DFT results

When rs-BaO (stress-free, space group Fm-3m, pseudocubic axes a ≤ b ≤ c) is calculated with LDA (remark: the same calculation in PBEsol on the r2SCAN+rVV10 structure missed its lab check), the optical relative permittivity parallel to a is 4.29, the bb component of the electronic dielectric tensor is 4.29 and the ε_∞ (E ∥ c) is 4.29.